DFT results

compound	symmetry	system	method	result
rhombohedral NaBiCl6	R-3m	-	evGW@r2SCAN	computed E_g^dir 3.873 eV
SOCl2	P21/m	-	HSE06+D3(BJ)	computed E_g^dir 4.876 eV
hexagonal RbKNaP	P63mc	-	HSEsol	computed E_g^dir 0.854 eV; median energy of optical transitions 3.638 eV
H-type lanthanum disilicate	-	[010] axis strained by +1.5%, remaining dimensions unchanged	DD-RSH-CAM	computed E_g^dir 8.545 eV
rhombohedral Mg2LaTaO6	R-3	uniaxial strain ε = +3% along [11-20]	HSE	computed E_g^dir 5.717 eV; E(ε) − E(0) 7.846 meV per atom; uniaxial stress (tension positive) 6.778 GPa
tetragonal Pb2ZrSnO6	P4/mmm	-	GGA-PBEsol	computed E_g^dir 2.349 eV
tetragonal Ga2Al4P3Sb3	P-4m2	ε_biax = -2.4% in the (001) plane	HSE	computed E_g^dir 1.145 eV; directionally averaged hole effective mass (harmonic mean) 0.220 m_e; E(ε) − E(0) 10.93 meV per atom; average in-plane normal stress (+ tensile, − compressive) -2.969 GPa
trigonal La3YLu2O9	P3m1	ε_biax = -3% in the (10-10) plane	HSE	computed E_g^dir 5.224 eV